First-principles data

Crystal & Space group & Functional & Result \\
\hline
Ba$_2$Ca$_3$Si$_7$ & P-62m & r²SCAN & free-carrier plasma frequency 2.35 eV; Fermi-surface rms average of v$_F$ 4.74 ×10⁵ m/s; ρ$_0$ × λ 43.7 ×10⁻¹⁶ Ω m²; minimum plasma energy ħω_p 0.98 eV; largest principal plasma frequency 3.83 eV; ρ × λ (best axis) 17.1 ×10⁻¹⁶ Ω m² \\
Br$_6$Cs$_2$InRb$_3$ & C2/m & r2SCAN+rVV10 shifted to the HSE06 gap & threshold energy for direct absorption of 1 per micrometer 4.17 eV; theoretical absorption threshold measured from the band-gap energy 0.09 eV; threshold energy for direct absorption of 10 per micrometer 4.63 eV; direct contribution to the absorption coefficient at 589 nm 0.00 per μm; photovoltaic efficiency limit of a 0.5 μm film from direct optical transitions 0.0 % \\
MgRuCuSn & F-43m & r²SCAN & rigidity modulus 36.1 GPa; Young modulus 99.5 GPa; Poisson's ratio 0.38; ρ$_{calc}$ 8.19 g cm⁻³; modulus of hydrostatic compression 134 GPa; elastic anisotropy index Aᵁ 8.8 \\
MnPSe3 & R-3 & r2SCAN+rVV10 shifted to the HSE06 gap & RI (long-wavelength limit) 2.71; high-frequency dielectric constant 7.33; index of refraction n for 589 nm light 2.97; long-wavelength refractive-index anisotropy 0.423; Δn(589 nm) 0.561; threshold energy for direct absorption of 1 per micrometer 2.46 eV \\
CuAuSb & F-43m & r²SCAN & Im ε$_{inter}$ at ħω = 3 eV 8.1; Im ε$_{inter}$ at ħω = 5 eV 4.5 \\
Y2Rh3Ge & R-3m & r²SCAN & Rh–Ge nearest-neighbor distance 2.54 Å; Y–Rh nearest-neighbor distance 2.90 Å \\
MnO$_{13}$Te$_6$ & R-3 & r2SCAN+U & elastic constant C$_{15}$ -5.2 GPa \\
Ba$_3$Ir$_2$O$_9$Sm & P6$_3$/mmc & r²SCAN & ρ$_{calc}$ 8.09 g cm⁻³ \\
N$_7$P$_3$Sc$_2$ & P-42$_1$m & r2SCAN shifted to the HSE06 gap & RI (long-wavelength limit) 2.24; high-frequency dielectric constant 5.00; index of refraction n for 589 nm light 2.29; long-wavelength refractive-index anisotropy 0.079; Δn(589 nm) 0.089; Abbe's number 31 \\
Sc2HfTiP4 & P2/m & r²SCAN & Ti–P nearest-neighbor distance 2.55 Å; Hf–P nearest-neighbor distance 2.60 Å; Sc–P nearest-neighbor distance 2.61 Å \\
Co8Ir & I4/mmm & r²SCAN & free-carrier plasma frequency 6.30 eV; Fermi-surface rms average of v$_F$ 4.89 ×10⁵ m/s; ρ$_0$ × λ 7.23 ×10⁻¹⁶ Ω m²; minimum plasma energy ħω_p 6.20 eV; largest principal plasma frequency 6.35 eV; ρ × λ (best axis) 6.58 ×10⁻¹⁶ Ω m² \\
F$_6$Li$_2$Tc & P4$_2$/mnm & HSE06 & theoretical direct band gap 4.37 eV \\
Ba$_2$Pd$_5$Zn$_{12}$ & R-3m & r²SCAN & Im ε$_{inter}$ at ħω = 3 eV 8.3; Im ε$_{inter}$ at ħω = 5 eV 4.8 \\
LaCu3Ti4O12 & Im-3 & r2SCAN+U & spontaneous magnetization 0.11 T; spin polarization ratio at the Fermi level -100 % \\
Mn3PS8 & R-3m & r2SCAN+rVV10 shifted to the HSE06 gap & RI (long-wavelength limit) 4.51; high-frequency dielectric constant 20.3; index of refraction n for 589 nm light 3.27; long-wavelength refractive-index anisotropy 1.824; Δn(589 nm) 0.397; threshold energy for direct absorption of 1 per micrometer 0.42 eV \\
AgBr$_9$Cs$_3$Tl$_2$ & P-3m1 & r2SCAN+rVV10 & Ag 4d-band center vs. E$_F$ (occupied states) -3.44 eV; Br 4p orbital occupancy per atom 5.5; Br 4p-band center vs. E$_F$ (occupied states) -2.45 eV \\
C$_2$InNb$_4$Se & P-6m2 & r²SCAN & Im ε$_{inter}$ at ħω = 3 eV 16; Im ε$_{inter}$ at ħω = 5 eV 12 \\
As$_3$BrO$_6$Pb$_2$ & P2$_1$/m & r²SCAN & E(VB) − E(VB−1) 0.12 eV \\
Bi(TeO3)F & Pca21 & r2SCAN shifted to the HSE06 gap + SOC & threshold energy for direct absorption of 1 per micrometer 4.10 eV; theoretical absorption threshold measured from the band-gap energy 0.03 eV; threshold energy for direct absorption of 10 per micrometer 4.39 eV; direct contribution to the absorption coefficient at 589 nm 0.00 per μm; photovoltaic efficiency limit of a 0.5 μm film from direct optical transitions 0.0 % \\
S$_5$Sc$_4$Se & C2/m & r²SCAN & theoretical direct-gap volume deformation potential a$_V$ 3.76 eV; modulus of hydrostatic compression 52.9 GPa \\
CrCsP$_2$SSe$_6$ & C2 & r2SCAN+rVV10 & atomic volume 28 Å^3/atom \\
Eu$_2$H$_5$Ir & I4mm & r²SCAN & N$_V$ (300 K) 4.8e+21 cm⁻³; separation of the two highest valence bands in the VBM spin channel 0.00 eV; energy offset to the valence-band maximum of the other spin channel 0.54 eV \\
La$_2$RhSe & R-3m & r2SCAN+rVV10 & CIELAB lightness 67; redness (a*) 3; CIE b* -4; CIE 1976 a,b chroma 5 \\
MnTiV & Amm2 & r²SCAN & electronic DOS at the Fermi energy 0.71 per eV per atom \\